{"formula": "RbMgAlH₆ (rubidium magnesium aluminum hydride)", "sg": "#74", "xc": "r2SCAN", "formation energy [eV per atom]": -0.28}
{"formula": "Na₂CuNiF₇ (sodium copper nickel fluoride)", "sg": "#74", "xc": "r2SCAN+U", "formation energy [eV per atom]": -2.36}